Formula	Symmetry	Case	Method	Remark	IP [eV]
Si4CGe3	I-42m	(100) surface, 10.5 Å film	r2SCAN meta-GGA	-	4.99
SrHI	-	S$_{\mathrm{I}}$ center in a sheet, 1 out of 8	r²SCAN+rVV10	doubtful	6.76
ZnBi$_2$F$_{12}$	-	O$_{\mathrm{F}}$ center (site 2 of 6) in a sheet, 2.78% O doping	DFT (PBEsol)	-	9.75
Cd2ZnSeTe2	Cm	(010) surface, 8.8 Å film	HSE03	-	5.84